Calculated properties

We ran r2SCAN meta-GGA on Cd₃Se₂S (Cc) and found that its average distance from Se to its 4 nearest neighbors is 2.652 Å and its average distance from S to its 4 nearest neighbors is 2.553 Å.

When a thin film exposing the (001) face of ordered PtGe₀.₅Si₀.₅ (ca. 11 Å thick, in the ordered crystal's own setting, outermost Si sites occupied by Pb) is calculated with vdW-DF-C09 (remark: doubtful), the N(E) within ~0.2 eV of E_F is 0.256 states/eV per atom.